Q: What does r²SCAN give for Rb<sub>3</sub>K<sub>3</sub>Hg<sub>3</sub>Te<sub>2</sub>Se (Imm2)?
A: The lowest optical-branch frequency at the BZ center (negative for an imaginary mode) is 16.17 cm⁻¹, the mean clamped-ion dielectric constant is 5.667 and the long-wavelength index of refraction (isotropic average) is 2.381.

Task: estimate the PET-MAD-S 1.6 (machine-learned potential) result for TlGaPAs (R3m).
Answer: lowest optical-branch frequency at the BZ center (negative for an imaginary mode) 28.74 cm⁻¹

Task: estimate the r²SCAN result for NbCo2Ni (P4/mmm).
Answer: lowest optical-branch frequency at the BZ center (negative for an imaginary mode) 178.1 cm⁻¹

Task: estimate the GGA-PBEsol result for ReRu<sub>2</sub> (P6<sub>3</sub>/mmc).
Answer: lowest optical-branch frequency at the BZ center (negative for an imaginary mode) 74.54 cm⁻¹, basal-plane ρ<sub>e</sub>-ph at 300 K 8.482 uOhm cm, phonon-limited resistivity along the c axis at 300 K 9.047 uOhm cm, electron-phonon coupling constant λ 0.418 and mean free path of electrons at 300 K 8.643 nm